First-principles data

At the r²SCAN on r²SCAN+rVV10 geometries level, a free-standing (101) film of 6 cation layers cut from anatase (I41/amd) TiO2 (2×1 cell, bare, doped with 1 Zr for Ti per 39 Å² cell, dopants in the outermost cation layer) (remark: the same calculation in r2SCAN+rVV10 missed its lab check) shows a segregation energy from the film's middle (negative if favorable) of -0.107 eV per Zr.